Calculated properties

HSE06 hybrid DFT predicts that a defect pair of a Lu dopant on a Hf site and a Ti dopant on a Hf site in monoclinic HfO$_2$ (P2$_1$/c, monoclinic) (charge 0, spin 1/2, about C1 symmetry, nucleus: Hf with 7 O at 2.04 to 2.23 Å, 2.23 Å from the atom with the most spin) (remark: hardly checked against measurements for such a metal; the isotropic part lacks core polarization) has an isotropic ¹⁷⁷Hf hyperfine coupling a of -14.2 MHz and an axial ¹⁷⁷Hf hyperfine coupling b (A∥ = a + 2b) of -0.69 MHz.